Q: What does HSE06 give for an O atom (bonded to 1 O at 1.45 Å, 1 Hf at 2.11 Å and 1 In at 2.17 Å; 4.5 Å from the defect's centre; 0.2 Å into the amorphous In2O3 from the interface) at Al on In's site with added H (charge +3; 4.1 Å into the amorphous In2O3 from the interface) in a stack of amorphous HfO2 on an amorphous In2O3 substrate (remark: one small model of the interface; includes a wider rearrangement of the stack)?
A: The net charge on O from ground-state IAO population analysis is -0.40 e.

Task: estimate the HSE06 result for an O atom (bonded to 1 Si at 1.58 Å and 1 Ga at 1.85 Å with an angle of 115°; 2.6 Å from the defect's centre; 1.4 Å into the amorphous SiO2 from the interface at the N face (000-1) of GaN) at an O vacancy (charge 0; 1.7 Å into the amorphous SiO2 from the interface at the N face (000-1) of GaN) in a stack of SiO2 on the polar faces of GaN (remark: one small model of the interface).
Answer: net charge on O from ground-state IAO population analysis -0.87 e